Computed values

Formula & Symmetry & Case & Method & Result & expt. \\
\hline
Ge3Si3N8 & P-6 & Sb substituting for Ge, 11.1% Sb & PBE & unit cell dimension a 7.956 Å; c-axis lattice parameter 3.042 Å; mean dopant-site bond length (CN = 4) 2.063 Å; relative change in mean atomic volume 2.208 % & - \\
CrCo3O8 & R-3m & - & PBE+D3(BJ) & unit cell dimension a 5.629 Å; c-axis lattice parameter 13.39 Å; density ρ 4.838 g cm⁻³; average distance from each atom to its closest neighbor 1.877 Å; mean spacing of neighbouring layers 4.462 Å & - \\
zinc blende silver iodide & - & - & PBEsol & unit cell dimension a 6.448 Å; density ρ 5.817 g cm⁻³; average distance from each atom to its closest neighbor 2.792 Å; Ag–neighbour distance averaged over the 4 closest atoms 2.792 Å & a = 6.47 Å (cF8), density = 5.683 g/cm³ (miersite (α), 303 K) \\
HfTaTe4 & P2/m & Te-site I (next to 1 Hf and 2 Ta), 12.5% I doping & rev-vdW-DF2 & unit cell dimension a 6.634 Å; b 3.805 Å; c-axis lattice parameter 6.817 Å; mean dopant-site bond length (CN = 3) 2.965 Å; relative change in mean atomic volume 2.192 % & - \\
Pb2SSe & R-3m & - & PBEsol & unit cell dimension a 4.246 Å; c-axis lattice parameter 20.77 Å & - \\
PtNi3Al4 & R3 & Al-site Ga (next to 6 Al, 6 Ni and 1 Pt), 12.5% Ga doping & PBEsol & unit cell dimension a 6.585 Å; c-axis lattice parameter 8.109 Å; mean dopant-site bond length (CN = 13) 2.689 Å; relative change in mean atomic volume 0.108 % & - \\
W2MoReS8 & - & nanosheet & PBEsol & unit cell dimension a 3.145 Å; b 10.83 Å; average distance from each atom to its closest neighbor 2.392 Å; z_max − z_min of the atomic positions 3.180 Å; S–neighbour distance averaged over the 3 closest atoms 2.395 Å & - \\
ordered Cd0.5Zn0.5O & R3m & - & PBE & unit cell dimension a 3.421 Å; c-axis lattice parameter 17.21 Å; density ρ 5.991 g cm⁻³; average distance from each atom to its closest neighbor 2.046 Å; shortest interatomic distance 1.964 Å & - \\